Simulation summary

compound	space group	case	theory	result	measured
ScIn₅N₆	P3m1, trigonal	-	PBEsol	elastic stiffness coefficient c33 203.0 GPa; elastic stiffness coefficient c44 47.96 GPa; Hill-averaged Poisson ratio 0.332; longitudinal wave speed c_L in a polycrystal 5.700 km s⁻¹; aggregate shear-wave velocity V_S 2.860 km s⁻¹; Debye temperature Θ_D from the average sound velocity 385.2 K	-
Hf₃Nb₅Ru₄	I4/mmm, tetragonal	+2% uniaxial strain along [001]	HSE06	calculated bandgap energy 0.0 eV	-
Ge₃Sn	P4̄m2, tetragonal	-	r²SCAN	V/N 26 Å³/atom	-
rutile SnO₂	P4₂/mnm, tetragonal	+3% biaxial strain in the (100) plane, other dimensions held	HSE06	calculated smallest direct gap 2.179 eV; strain energy 32.28 meV/atom; mean biaxial stress (tension positive) 13.41 GPa	SnO2 (P42/mnm): band gap = 3.6 eV (n-type)
ZrGe	Fm3̄m, cubic	-	LDA	average DOS within approximately ±0.2 eV of the Fermi level 0.246 states/eV per atom; mean Fermi speed 4.759 10⁵ m/s	-
CdZnSeTe	Cc	-	r²SCAN	V/N 29 Å³/atom	-
YZr₂N₃	P3̄m1, trigonal	-	optB88-vdW	formation energy from the elements -2.2 eV atom⁻¹	-
Hf₂TaS₃Te₃	P3m1, trigonal	-	rVV10	theoretical density 7.316 g/cm3; mean distance to the closest neighbouring atom 2.701 Å; lattice constant a 3.726 Å; c 19.20 Å; average Ta-site bond length (3 nearest neighbors) 2.532 Å	-